At the r2SCAN+rVV10 level, tetradymite-type Bi₂TeSe₂ shows a bulk modulus of 33 GPa.

As measured, PbHfO3 (orthorhombic perovskite, Pbam) has a bulk modulus of 142 GPa. According to r2SCAN, lead hafnate (P2₁/c, #14) has a bulk modulus of 50 GPa.

According to r2SCAN+D4, LiPt₄Te₄ (P3̄m1, #164) has a bulk modulus of 60 GPa.

According to r2SCAN, calcium thorium phosphate (Pc, #7) has a bulk modulus of 112 GPa.

Measurements on SrTiO3 (Pm-3m) find a bulk modulus of 174 GPa. At the r2SCAN+U+rVV10 level, strontium titanate (R3̄, #148) shows a bulk modulus of 134 GPa.

At the r2SCAN level, SrCa₂SiO₅ (I4/mcm, #140) shows a bulk modulus of 104 GPa.

According to r2SCAN, LiZr₃Pt₂N (Fd3̄m, #227) has a bulk modulus of 173 GPa.

According to r2SCAN, LaNi₂ (P6₃/mmc, #194) has a bulk modulus of 103 GPa.

At the r2SCAN level, MgFeRh2 (Fm-3m) shows a bulk modulus of 172 GPa.

At the r2SCAN level, Cu₂Al₂SeS₃ (C2, #5) shows a bulk modulus of 84 GPa.

According to r2SCAN, Ti₁₉N₂₀ (P1̄, #2) has a bulk modulus of 285 GPa.

At the r2SCAN level, Y(BF4)3 (P63/m) shows a bulk modulus of 29 GPa.